full-Heusler Co2ZrGa (space group Fm-3m); DFT (r2SCAN); nearest-neighbour Co–Ga distance 2.63 Å; nearest-neighbour Co–Zr distance 2.63 Å
Ba3ErSb3 (space group C2/c); r²SCAN+rVV10 (remark: 4f levels left out); E above hull 0.0 meV atom⁻¹; volumetric mass density 5.87 g cm⁻³; ΔE_f with SOC -1.322 eV per atom
Ti2Mo5 (space group R-3m); DFT (r2SCAN); real part of the relative permittivity at 633 nm -4.9; dielectric loss factor ε″ at 633 nm wavelength 31
C8H9NOS (space group P-1); r²SCAN+rVV10 shifted to the HSE06 gap; n(589 nm) at 38° from the b axis 1.63; RI at 589 nm (vibration direction 11° from a) 1.85; n(589 nm) at 18° from c 2.07